First-principles data

La$_2$Th$_2$Pu (R$\bar{3}$m) / r²SCAN+rVV10 / E$_{form}$: 0.0 eV per atom
KBaBi2MnFe3O10 (Pmm2) / DFT-r2SCAN / density: 6.81 g/cm³ / formation energy with respect to competing phases: 55 meV atom⁻¹ / cohesive energy per atom: 4.74 eV per atom